First-principles data

Cu<sub>4</sub>AgPt<sub>2</sub> (11-20) surface (R3m), 6.7 Å film
functional: BEEF-vdW
DOS within ~0.2 eV of E<sub>F</sub>: 0.505 states/eV per atom

HfS3SeTa (Pm, monoclinic)
functional: optB88-vdW
DOS within ~0.2 eV of E<sub>F</sub>: 0.356 states/eV per atom

InPt<sub>2</sub>Sc<sub>2</sub> (P4/mbm)
functional: GGA-PBEsol
remark: doubtful
DOS within ~0.2 eV of E<sub>F</sub>: 0.572 states/eV per atom

HfNiAs<sub>2</sub> (001) surface (Pnma), 6.5 Å film
functional: r2SCAN+rVV10
DOS within ~0.2 eV of E<sub>F</sub>: 0.554 states/eV per atom

Au<sub>2</sub>MgCa (110) surface (P4/mmm), 12.1 Å film
functional: TM
remark: doubtful
DOS within ~0.2 eV of E<sub>F</sub>: 0.512 states/eV per atom

AlWTa<sub>2</sub> (110) surface (P4/mmm), 4.7 Å film
functional: r²SCAN
DOS within ~0.2 eV of E<sub>F</sub>: 0.824 states/eV per atom

Al<sub>2</sub>NiY (100) surface (Cmmm), 8.3 Å film
functional: r²SCAN
DOS within ~0.2 eV of E<sub>F</sub>: 0.709 states/eV per atom

Zn<sub>5</sub>Sc<sub>4</sub>Sr, film, in (110) orientation,, about 7 Å thick (on the ordered crystal's own axes), with Na for the outermost Sr
functional: r²SCAN
DOS within ~0.2 eV of E<sub>F</sub>: 0.870 states/eV per atom

Ta5NbMo6 (Immm), (001) surface, 20.3 Å film
functional: r2SCAN+SOC
DOS within ~0.2 eV of E<sub>F</sub>: 0.708 states/eV per atom

CaPd2InGa, (100) film, about 9 Å thick (on the ordered crystal's own axes), with Sn for the outermost Ga
functional: HSE
DOS within ~0.2 eV of E<sub>F</sub>: 0.468 states/eV per atom

Ag<sub>2</sub>CaSr (P4/mmm)
functional: DFT-LDA
DOS within ~0.2 eV of E<sub>F</sub>: 0.791 states/eV per atom
average Fermi velocity: 4.781 10⁵ m/s

SnIrHf, film, in (110) orientation,, about 9 Å thick, with Pt for the outermost Ir
functional: DFT-LDA
DOS within ~0.2 eV of E<sub>F</sub>: 0.973 states/eV per atom

GaNi<sub>2</sub>Sc<sub>4</sub>Ge<sub>4</sub> (110) surface (C2/m), 3.8 Å film
functional: HSE12s
DOS within ~0.2 eV of E<sub>F</sub>: 0.561 states/eV per atom

PtNi3 (I4/mmm), (100) surface, 9.0 Å film
functional: r2SCAN+rVV10
DOS within ~0.2 eV of E<sub>F</sub>: 1.141 states/eV per atom
spin polarization near the Fermi level: -78.84 %
maximum atom-resolved spin moment: 0.955 μB

Co<sub>2</sub>CaSi<sub>2</sub>N (I4/mmm)
functional: r2SCAN+rVV10
DOS within ~0.2 eV of E<sub>F</sub>: 0.581 states/eV per atom

W<sub>5</sub>Nb<sub>4</sub> (I4/mmm)
functional: DFT-LDA
DOS within ~0.2 eV of E<sub>F</sub>: 0.571 states/eV per atom

Pb<sub>3</sub>Ba (0001) surface (R-3m), 22.6 Å film
functional: GGA-PBEsol
DOS within ~0.2 eV of E<sub>F</sub>: 0.511 states/eV per atom

TaTi<sub>2</sub>Si<sub>2</sub> (101) surface (P4/mbm), 9.0 Å film
functional: rev-vdW-DF2
DOS within ~0.2 eV of E<sub>F</sub>: 0.723 states/eV per atom

TaZrSi (P4/nmm)
functional: HISS
remark: doubtful
DOS within ~0.2 eV of E<sub>F</sub>: 0.298 states/eV per atom

AuNiTi<sub>2</sub> (P4mm)
functional: BEEF-vdW
DOS within ~0.2 eV of E<sub>F</sub>: 0.721 states/eV per atom
average Fermi velocity: 2.869 10⁵ m/s

Hf<sub>2</sub>CSb (11-20) surface (P6<sub>3</sub>/mmc), 8.4 Å film
functional: rev-vdW-DF2
DOS within ~0.2 eV of E<sub>F</sub>: 0.406 states/eV per atom

iron (Fe) (R-3m), (0001) slab, 13.5 Å film
functional: GGA-PBEsol
DOS within ~0.2 eV of E<sub>F</sub>: 1.383 states/eV per atom

Fr2NbBr6 (Fm-3m), (110) surface, 3.8 Å film
functional: HISS
DOS within ~0.2 eV of E<sub>F</sub>: 0.607 states/eV per atom

V<sub>3</sub>B<sub>2</sub> (101) surface (P4/mbm), 9.2 Å film
functional: r²SCAN
DOS within ~0.2 eV of E<sub>F</sub>: 0.536 states/eV per atom